Calculated properties

Calculations on the Al 2p core level of Mn3Al10 (space group P63/mmc) (reference: aluminium, in space group 225) with r2SCAN yield a BE relative to E_F of 72.47 eV, a core-level binding energy shift of -0.23 eV, a core-level shift excluding final-state screening of -0.40 eV and a final-state relaxation component of ΔBE of 0.17 eV. Calculations on BaLa2PdO5 (space group P4/mbm) with r2SCAN yield a lattice vibrational free energy at 50 K of 47 meV/atom, a lattice vibrational free energy at 100 K of 44 meV/atom, a lattice vibrational free energy at 200 K of 29 meV/atom, a lattice vibrational free energy at 298 K of 5 meV/atom, a lattice vibrational free energy at 600 K of -108 meV/atom and a lattice vibrational free energy at 1000 K of -315 meV/atom. With r2SCAN, we obtain for BaMg5As4 (space group P-3m1) an effective LO phonon energy ħω_LO of 27 meV. Calculations on Co2 Ho1 Si2 (space group I4/mmm) with r2SCAN yield a (1/ρ)(dρ/dT) at room temperature of 0.40 % per K, a ρ(77 K) of 1.5 uOhm cm, a 8 nm wire resistivity at room temperature along the best of three axes of 18 uOhm cm, a current-weighted MFP at room temperature of 13 nm, a Drude relaxation time at room temperature of 23 fs and an electronic thermal conductivity from the Wiedemann–Franz law at room temperature of 58 W/(m K). With r2SCAN+U and HSE06, we obtain for Ba1 Mn2 O9 P2 (space group C2) a static dielectric constant of 8.8. Calculations on Er2B2O5Cl2 (space group Pbam) with r2SCAN yield an rms vibrational amplitude of O in the a direction at 298 K of 0.077 Å, a u_rms(O) along b at 298 K of 0.076 Å, a u_rms of O along c at 298 K of 0.157 Å, an rms vibrational amplitude of Cl in the a direction at 298 K of 0.243 Å, a u_rms(Cl) along b at 298 K of 0.202 Å and a u_rms of Cl along c at 298 K of 0.106 Å. Calculations on the Ti(2p3/2) photoemission peak of Ba4 O12 Ti1 Zr3 (space group I4mm) with HSE06 yield a VBM-referenced binding energy (BE) of 455.58 eV. Calculations on F6 Ir1 Ru1 (space group R-3) with r2SCAN yield a lattice vibrational free energy at 50 K of 59 meV/atom, a lattice vibrational free energy at 100 K of 57 meV/atom, a lattice vibrational free energy at 200 K of 47 meV/atom, a lattice vibrational free energy at 298 K of 29 meV/atom, a lattice vibrational free energy at 600 K of -65 meV/atom and a lattice vibrational free energy at 1000 K of -245 meV/atom. Calculations on mobile holes (h⁺) in Cd1 In4 P4 S1 (space group R3m) with HSE06+SOC yield a Seebeck coefficient α for a doping density of 1e+18/cm³ at 600 K of 561 μV K⁻¹, a Seebeck coefficient α for a doping density of 1e+19/cm³ at 600 K of 365 μV K⁻¹, a Seebeck coefficient α for a doping density of 1e+20/cm³ at 600 K of 184 μV K⁻¹ and a Seebeck coefficient α for a doping density of 1e+21/cm³ at 600 K of 64 μV K⁻¹. Calculations on 1H-CaAlSi with r2SCAN yield a highest phonon frequency ω_max of 459 1/cm, an arithmetic mean of the phonon frequencies of 221 1/cm, a first-moment Debye temperature of 425 K, a largest gap in the vibrational density of states (VDOS) of 16 1/cm, a zero-point energy correction of 41.2 meV/atom and a heat capacity per unit mass at constant volume and 298 K of 0.702 J/(g K). Calculations on mobile holes (h⁺) in Bi2 Sr1 Zn1 (space group I4/mmm) with HSE06+SOC yield a Seebeck coefficient α for a doping density of 1e+18/cm³ at 600 K of -32 μV K⁻¹, a Seebeck coefficient α for a doping density of 1e+19/cm³ at 600 K of -30 μV K⁻¹, a Seebeck coefficient α for a doping density of 1e+20/cm³ at 600 K of -11 μV K⁻¹ and a Seebeck coefficient α for a doping density of 1e+21/cm³ at 600 K of 47 μV K⁻¹. Calculations on N8 Sc5 Ti3 (space group R-3m) with r2SCAN (remark: without LO-TO splitting) yield a highest Γ-point phonon frequency of 686 1/cm.